* amorphous In-Zn oxide (In:Zn = 1:2), O atom (bonded to 3 In and 1 Zn; 3.71 Å from the defect) at interstitial H (charge +1; as a hydroxyl; nearest metals Zn at 2.4 Å, Zn at 2.4 Å, Zn at 2.5 Å, Zn at 2.6 Å and In at 2.8 Å): r²SCAN (remark: such values missed their lab check; a learned potential made the glass) ¹⁷O quadrupolar coupling constant C_Q -2.13 MHz, quadrupolar asymmetry parameter ηQ 0.87
* a-In–Ga–Zn–O with cation ratio In:Ga:Zn = 3:2:1, O atom (bonded to 1 In and 3 Zn; 2.49 Å from the defect) at interstitial H (charge +1; as a hydroxyl; nearest metals Zn at 2.4 Å, In at 2.5 Å, Zn at 2.5 Å, Ga at 2.6 Å and Zn at 2.7 Å): HSE06 on r2SCAN geometries (remark: such values missed their lab check; a learned potential made the glass; the sign means little, as η is near 1) ¹⁷O quadrupolar coupling constant C_Q -2.30 MHz
* amorphous oxide of In and Ga in the atomic ratio 3:1, O atom (bonded to 3 In and 1 Ga; 3.40 Å from the defect) at an O vacancy (charge 0; the missing O was bonded to 2 In and 1 Ga; nearest metals In at 1.9 Å, In at 2.1 Å, Ga at 2.1 Å, In at 3.4 Å and In at 3.5 Å): r²SCAN (remark: such values missed their lab check; a learned potential made the glass; it may ionize in a larger cell) ¹⁷O quadrupolar coupling constant C_Q 2.59 MHz, quadrupolar asymmetry parameter ηQ 0.23
* a-In–Ga–Zn–O with cation ratio In:Ga:Zn = 2:1:3, O atom (bonded to 2 Ga and 1 Zn; 3.89 Å from the defect) at an O vacancy with two H 3.6 and 3.9 Å away (charge +2; as one H on metal and a hydroxyl; the missing O was bonded to 1 In and 3 Zn; the metals nearest to the vacant site are Zn at 1.7 Å, Zn at 2.2 Å, Zn at 2.2 Å, In at 2.5 Å and Zn at 3.0 Å): r²SCAN (remark: such values missed their lab check; a learned potential made the glass) ¹⁷O quadrupolar coupling constant C_Q 4.76 MHz, quadrupolar asymmetry parameter ηQ 0.46
* amorphous oxide of Ga and Zn in the atomic ratio 5:1, O atom (bonded to 2 Ga and 1 Zn; 3.33 Å from the defect) at an O vacancy (charge +2; the missing O was bonded to 2 Ga and 1 Zn; nearest metals Zn at 2.2 Å, Ga at 2.4 Å, Ga at 2.9 Å, Zn at 3.3 Å and Ga at 3.3 Å): r²SCAN (remark: such values missed their lab check; a learned potential made the glass; includes a lasting rearrangement of the glass) ¹⁷O quadrupolar coupling constant C_Q 5.09 MHz, quadrupolar asymmetry parameter ηQ 0.10
* amorphous In-Zn oxide (In:Zn = 1:5), O atom (bonded to 2 In and 1 Zn; 3.28 Å from the defect) at interstitial H (charge -1; as H on metal; nearest metals Zn at 1.7 Å, Zn at 1.7 Å, Zn at 2.9 Å, Zn at 3.1 Å and Zn at 3.2 Å): LAK on r2SCAN geometries (remark: such values missed their lab check; a learned potential made the glass; usually not the lowest form at this charge) ¹⁷O quadrupolar coupling constant C_Q 4.34 MHz
* a-In–Ga–Zn–O with cation ratio In:Ga:Zn = 1:1:2, O atom (bonded to 2 In and 2 Zn; 3.50 Å from the defect) at an O vacancy (charge +2; the missing O was bonded to 1 Ga and 3 Zn; nearest metals Zn at 1.7 Å, Zn at 2.4 Å, Ga at 2.4 Å, Zn at 3.0 Å and Ga at 3.3 Å): HSE06 on r2SCAN geometries (remark: such values missed their lab check; a learned potential made the glass; includes a lasting rearrangement of the glass) ¹⁷O quadrupolar coupling constant C_Q -2.54 MHz
* amorphous form of In2O3, O atom (bonded to 4 In; 3.32 Å from the defect) at an O vacancy holding one H (charge +1; as H on metal; the missing O was bonded to 4 In; nearest metals In at 2.2 Å, In at 2.3 Å, In at 2.3 Å, In at 2.6 Å and In at 3.9 Å): r²SCAN (remark: such values missed their lab check; a learned potential made the glass) ¹⁷O quadrupolar coupling constant C_Q 2.12 MHz, quadrupolar asymmetry parameter ηQ 0.35
* amorphous oxide of In and Ga in the atomic ratio 1:2, O atom (bonded to 4 In; 3.45 Å from the defect) at an O vacancy holding one H (charge +1; as H on metal; the missing O was bonded to 2 In and 1 Ga; nearest metals Ga at 1.7 Å, In at 2.1 Å, In at 2.3 Å, Ga at 3.4 Å and Ga at 3.5 Å): LAK on r2SCAN geometries (remark: such values missed their lab check; a learned potential made the glass) ¹⁷O quadrupolar coupling constant C_Q 4.54 MHz
* amorphous oxide of Ga and Zn in the atomic ratio 2:1, O atom (bonded to 2 Ga and 1 Zn at 1.85 to 1.88 Å) (the lower in coupling of 2 such), defect-free, quenched sample 8: r²SCAN (remark: such values missed their lab check; a learned potential made the glass) ¹⁷O quadrupolar coupling constant C_Q 4.55 MHz, quadrupolar asymmetry parameter ηQ 0.31
* amorphous Ga2O3, O atom (bonded to 3 Ga; 2.47 Å from the defect) at an O vacancy holding two H (charge +2; as one H on metal and a hydroxyl; the missing O was bonded to 3 Ga; nearest metals Ga at 1.9 Å, Ga at 2.3 Å, Ga at 2.5 Å, Ga at 2.7 Å and Ga at 2.9 Å): r²SCAN (remark: such values missed their lab check; a learned potential made the glass) ¹⁷O quadrupolar coupling constant C_Q 4.89 MHz, quadrupolar asymmetry parameter ηQ 0.50
* a-In–Ga–Zn–O with cation ratio In:Ga:Zn = 10:1:1, O atom (bonded to 2 In and 1 Ga at 1.83 to 2.20 Å), defect-free, quenched sample 5: r²SCAN (remark: such values missed their lab check; a learned potential made the glass) ¹⁷O quadrupolar coupling constant C_Q 4.19 MHz, quadrupolar asymmetry parameter ηQ 0.53
* a-In–Ga–Zn–O with cation ratio In:Ga:Zn = 1:3:6, O atom (bonded to 1 In and 3 Zn at 1.98 to 2.09 Å), defect-free, quenched sample 8: HSE06 on r2SCAN geometries (remark: such values missed their lab check; a learned potential made the glass) ¹⁷O quadrupolar coupling constant C_Q 1.44 MHz
* amorphous Ga-Zn oxide (Ga:Zn = 1:1), O atom (neighbours Ga at 1.81 Å (which has 4 O), Zn at 1.87 Å (4 O), Zn at 2.07 Å (5 O); 2.63 Å from the defect) at an O vacancy (charge +2; the missing O was bonded to 2 Ga and 2 Zn; nearest metals Ga at 2.2 Å, Zn at 2.4 Å, Zn at 2.5 Å, Ga at 2.6 Å and Ga at 3.2 Å): HSE06 on r2SCAN geometries (remark: such values missed their lab check; a learned potential made the glass) ¹⁷O quadrupolar coupling constant C_Q 5.03 MHz, quadrupolar asymmetry parameter ηQ 0.25
* a-In–Ga–Zn–O with cation ratio In:Ga:Zn = 1:3:2, O atom (bonded to 1 In, 2 Ga and 1 Zn; 3.58 Å from the defect) at an O vacancy (charge +2; the missing O was bonded to 3 Ga and 1 Zn; nearest metals Ga at 2.1 Å, Ga at 2.3 Å, Ga at 2.3 Å, Zn at 2.4 Å and Ga at 3.0 Å): r²SCAN (remark: such values missed their lab check; a learned potential made the glass) ¹⁷O quadrupolar coupling constant C_Q 3.47 MHz, quadrupolar asymmetry parameter ηQ 0.43
* a-In–Ga–Zn–O with cation ratio In:Ga:Zn = 2:1:2, O atom (bonded to 3 In and 1 Zn; 3.55 Å from the defect) at an O vacancy (charge 0; the missing O was bonded to 3 In and 1 Zn; nearest metals In at 1.7 Å, Zn at 1.8 Å, In at 2.1 Å, In at 2.6 Å and Zn at 3.5 Å): r²SCAN (remark: such values missed their lab check; a learned potential made the glass) ¹⁷O quadrupolar coupling constant C_Q -1.90 MHz, quadrupolar asymmetry parameter ηQ 0.72